DFT results

Q: What does r2SCAN+rVV10 give for a (001)-oriented surface of triclinic Si1 Te3 Tl3 (P1̄, #2)?
A: The specific surface energy is 0.30 J/m^2.

Q: What does r2SCAN meta-GGA give for a (210)-oriented surface of cubic Gd1 Rh2 (Fd3̄m, #227)?
A: The specific surface energy is 1.93 J/m^2.

Q: What does r2SCAN meta-GGA give for the (010) surface of Ta11NiSi24 (C2) (no spin)?
A: The specific surface energy is 2.15 J/m^2.

Q: What does r2SCAN meta-GGA give for a (0001)-oriented surface of hexagonal Ga3 Mo3 Nb2 (P6₃/mcm, #193)?
A: The specific surface energy is 1.65 J/m^2.

Q: What does r2SCAN+rVV10 give for a (101)-oriented surface of tetragonal W₅Si₃ (pentatungsten trisilicide) (I4/mcm, #140)?
A: The specific surface energy is 2.65 J/m^2.

Task: estimate the r2SCAN+rVV10 result for a (101)-oriented surface of tetragonal B1 Cu2 In1 Se4 (I4̄, #82).
Answer: specific surface energy 0.47 J/m^2

Task: estimate the r2SCAN meta-GGA result for the (110) surface of Ag3SbS4 (I-42m).
Answer: specific surface energy 0.32 J/m^2

Q: What does r2SCAN+rVV10 give for the (110) surface of KLaMo2O8 (C2/m)?
A: The specific surface energy is 0.62 J/m^2.

Q: What does r2SCAN meta-GGA give for a (121)-oriented surface of monoclinic Cr1 Si4 V1 (P2, #3)?
A: The specific surface energy is 1.93 J/m^2.

Q: What does r2SCAN meta-GGA give for a (001)-oriented surface of orthorhombic Ag3 Ba4 In1 (Pmm2, #25)?
A: The specific surface energy is 0.32 J/m^2.

Q: What does r2SCAN meta-GGA give for the (001) surface of Hf2ZrN4 (Cmcm) (remark: may be polar)?
A: The specific surface energy is 1.89 J/m^2.

Q: What does r2SCAN+rVV10 give for a (0001)-oriented surface of trigonal As2 Bi4 Se3 (P3̄m1, #164)?
A: The specific surface energy is 0.22 J/m^2.